Computed values

| compound | space group | system | theory | remark | result |
|---|---|---|---|---|---|
| Sr7Al16SnSi16O64 | P-3 | - | HSE06 | - | calculated band gap 5.82 eV |
| monoclinic ordered CuAlTe1.5Se0.5 | C2 | - | the study of doping limits (r2SCAN+rVV10, against HSE06's band edges) | - | n-type doping limit below the conduction-band bottom 1.195 eV; p-type doping limit above the valence-band top -0.22 eV |
| hexagonal WN2 | P6_422 | (10-13)-oriented surface | r2SCAN | may be polar | surface energy 1.61 J/m² |
| hexagonal Pd2ThBaP2 | P6_3/mmc | (0001)-oriented surface | r2SCAN | on (0001), S next to Ba, H to P | energy of H2S's fragments side by side in r2SCAN -1.85 eV |